Calculated properties

We ran RPBE on L10 TiAl (remark: not checked against measurements) and found that its ρ₀λ product along a (constant mean free path approximation) is 8.50 ×10⁻¹⁶ Ω m², its product of bulk resistivity and electron mean free path for current along c, with constant mean free path is 10.6 ×10⁻¹⁶ Ω m² and its direction-averaged ρ₀λ product (constant mean free path approximation) is 9.10 ×10⁻¹⁶ Ω m².

When Ni1 Si3 Sr1 [I4mm, #107] (DFT-r2SCAN optimised crystal structure) is calculated with DFT-HSE06, the ρ₀λ product along a (constant mean free path approximation) is 13.1 ×10⁻¹⁶ Ω m², the product of bulk resistivity and electron mean free path for current along c, with constant mean free path is 23.0 ×10⁻¹⁶ Ω m² and the ρλ product (constant mean free path, from the direction-averaged conductivity) is 15.3 ×10⁻¹⁶ Ω m².

We ran DFT-PBEsol on CaPtSi [P21/c] (r2SCAN structure, axes b < a < c) and found that its ρλ product (constant mean free path, from the direction-averaged conductivity) is 34.5 ×10⁻¹⁶ Ω m².

We ran LAK on rocksalt LaTe (DFT-r2SCAN optimised crystal structure) (remark: without dispersion, so weakly bound layers or chains may lie too far apart) and found that its resistivity–mean free path product, constant-λ approximation is 14.0 ×10⁻¹⁶ Ω m².

We ran LAK on Ti2InN MAX phase (DFT-r2SCAN optimised crystal structure) and found that its ρ₀λ product along a (constant mean free path approximation) is 16.6 ×10⁻¹⁶ Ω m², its product of bulk resistivity and electron mean free path for current along c, with constant mean free path is 14.1 ×10⁻¹⁶ Ω m² and its ρλ product (constant mean free path, from the direction-averaged conductivity) is 15.7 ×10⁻¹⁶ Ω m².

We ran DFT-PBEsol on Ti2GaN MAX phase (DFT-r2SCAN optimised crystal structure) and found that its ρ₀λ product along a (constant mean free path approximation) is 17.1 ×10⁻¹⁶ Ω m², its product of bulk resistivity and electron mean free path for current along c, with constant mean free path is 14.3 ×10⁻¹⁶ Ω m² and its ρλ product (constant mean free path, from the direction-averaged conductivity) is 16.1 ×10⁻¹⁶ Ω m².

When TiAl3-type TaPd3 is calculated with DFT-HSE06 (remark: not checked against measurements), the ρ₀λ product along a (constant mean free path approximation) is 13.6 ×10⁻¹⁶ Ω m², the product of bulk resistivity and electron mean free path for current along c, with constant mean free path is 19.1 ×10⁻¹⁶ Ω m² and the direction-averaged ρ₀λ product (constant mean free path approximation) is 15.1 ×10⁻¹⁶ Ω m².

We ran r²SCAN with spin–orbit coupling on Au5 Rb1 [P6/mmm, #191] (DFT-r2SCAN optimised crystal structure) and found that its ρ₀λ product along a (constant mean free path approximation) is 23.4 ×10⁻¹⁶ Ω m², its product of bulk resistivity and electron mean free path for current along c, with constant mean free path is 15.4 ×10⁻¹⁶ Ω m² and its ρλ product (constant mean free path, from the direction-averaged conductivity) is 20.0 ×10⁻¹⁶ Ω m².

When In1 La1 Pt4 [F-43m, #216] (DFT-r2SCAN optimised crystal structure) is calculated with LAK, the resistivity–mean free path product, constant-λ approximation is 20.7 ×10⁻¹⁶ Ω m².

We ran r²SCAN with spin–orbit coupling on Na1 O4 Pt3 [Pm-3n, #223] (DFT-r2SCAN optimised crystal structure) and found that its resistivity–mean free path product, constant-λ approximation is 23.5 ×10⁻¹⁶ Ω m².

When N1 Sn3 Zr5 [P63/mcm, #193] (DFT-r2SCAN optimised crystal structure) is calculated with DFT-r2SCAN, the ρ₀λ product along a (constant mean free path approximation) is 32.3 ×10⁻¹⁶ Ω m², the product of bulk resistivity and electron mean free path for current along c, with constant mean free path is 18.1 ×10⁻¹⁶ Ω m² and the ρλ product (constant mean free path, from the direction-averaged conductivity) is 25.6 ×10⁻¹⁶ Ω m².

We ran RPBE on α-W (remark: not checked against measurements) and found that its resistivity–mean free path product, constant-λ approximation is 8.74 ×10⁻¹⁶ Ω m².